Calculations on a rhombohedral HfO$_{2}$ (111) slab model (space group R3, No. 146, 5 cation layers, no substrate) (indexed on a 5.1 × 5.1 × 5.1 Å cell, with 2 × (O replaced by NH) on each face per 44 Å² cell, faces named by its polarization as cut) with PBEsol on r2SCAN+rVV10 geometries (remark: not checked against measurements; the film left that phase as it relaxed, and what it became depends on the search; rough, as the bare film leaves this phase) yield an E(products) − E(reactants) per O replaced by NH when the bare slab reacts with NH$_{3}$ and liberates H$_{2}$O of 0.940 eV.

Calculations on a vacuum-separated Hf$_{0.5}$Zr$_{0.5}$O$_{2}$ (011) slab containing 8 cation planes and constructed from the non-centrosymmetric orthorhombic structure (space group Pca2_1) ([001] polar axis, alternating Hf/Zr cation planes, F⁻ adsorption on the positive face and F-for-O substitution on the negative face, 3 of each per 75 Å² (1×2) cell) with one-shot HSE06 on r2SCAN+rVV10 orbitals and geometries (remark: not checked against measurements; includes the effect of the field from its faces' net charge; the bare film is only metastable; it may have no barrier to the lower form; only metastable) yield a reaction energy per pair of surface charges added to the bare film, consuming HF and releasing H$_{2}$O (negative = favorable) of -3.056 eV.